With HSE06 ΔSCF on r2SCAN geometries, we obtain for a vacancy of O next to interstitial H in cubic Y2O3 (Ia-3) (charge -1, atom: Y with 5 O at 2.25 to 2.36 Å and 1 H at 2.28 Å, 2.3 Å from the defect) (remark: such values missed their lab check, which had only other elements) an Y 3d BE shift referenced to the same crystallographic site in the pristine host of -0.78 eV and an Y 3d BE shift referenced to the mean over Y sites in the pristine host of -0.70 eV.